Calculated properties

Crystal	Space group	System	Theory	Remark	Result	observed
Cs2HgF4	I4/mmm	-3% biaxial strain in the (001) plane	B3LYP	-	theoretical E_gap 3.6 eV	-
Ca2Zn3Si	R-3m	-	PBE	-	crystallographic density D_x 4.287 g/cm³; mean distance to the closest neighbouring atom 2.876 angstrom; unit-cell parameter a 5.408 angstrom; lattice parameter c 13.96 angstrom; ⟨d_NN⟩ (Zn site, 6-fold coordination) 2.737 angstrom	-
KGe2Br5	I4/mcm	-	PBEsol	without LO-TO splitting	highest-frequency Γ mode without LO–TO splitting 216 cm-1	-
tetragonal Fe₆CoNi₅	P4/mmm, #123	-	MEAM (force field)	without LO-TO splitting	highest-frequency Γ mode without LO–TO splitting 270 cm-1	-
L12 PdAu₃	-	uniaxial strain ε = -1.5% along [001]	PET-OMat-S (machine-learned potential)	-	energy relative to the unstrained structure 0.387 meV per atom; uniaxial stress σ (positive in tension) -0.494 GPa	-
As₂SeS₂	-	two-dimensional structure, biaxially strained in plane by -2%	HSE06	-	theoretical minimum direct band gap 3.078 eV	-
Ag2CuAl9	P4/mmm	+2.4% biaxial strain in the (001) plane, other dimensions held	r2SCAN	-	DOS within ~0.4 eV of E_F 0.344 states/eV per atom; mean biaxial stress (tension positive) 4.829 GPa	-
L12 Fe₃Pt	Pm3̄m, #221	-2.4% equibiaxial strain in (001)	WC	-	DOS within ~0.2 eV of E_F 1.069 states/eV per atom; average Fermi velocity 3.219 10⁵ m/s; spin polarization near E_F -51.66 %; largest local spin magnetic moment μ_spin 2.686 μ_B	unstrained Fe3Pt (Cu3Au type, Pm-3m): ordered moment = 2.7 μB (for Fe, 4.2 K, atomically ordered)